| Formula | Space group | Method | Shear modulus (Hill average) [GPa] | Young's modulus (Hill average) [GPa] | Elastic constant C11 [GPa] | Elastic constant C12 [GPa] | Elastic constant C13 [GPa] | Elastic constant C33 [GPa] |
|---|---|---|---|---|---|---|---|---|
| MgCu6In | P-6m2 | PET-OMAD-S (machine-learned potential) | 38.91 | 104.8 | 154.8 | 94.38 | 80.23 | 212.4 |